First-principles data

Compound & Case & Method & Remark & log10[uptake rate on Mo(110) / uptake rate on Si$_3$N$_4$] at 250 °C & log10[uptake rate on Mo(110) / uptake rate on Si$_3$N$_4$] at 400 °C & log10[uptake rate on Mo(110) / uptake rate on Si$_3$N$_4$] at 550 °C \\
\hline
bare Mo(110) vs. amorphous Si$_3$N$_4$ (4.3 nm⁻² NH$_2$, 4.3 nm⁻² NH) & initial uptake of MoCl5 after the inhibitor (dimethylamino)trimethylsilane (100 Pa; a layer with a one-molecule gap in each cell wherever it stays), P$_{prec}$ = 10 Pa & transition-state theory on r2SCAN+rVV10 (no better than guessing on published processes) & this method missed its lab check on sticking probabilities; first steps on ideal surfaces, not a film's selectivity; one patch of a glass that a learned potential made; the slab has a lower form; this approach missed its lab check on selectivity; uptake on Mo(110) may be too high; uptake on Si3N4 may be too high & 0.0 & 0.1 & 0.5 \\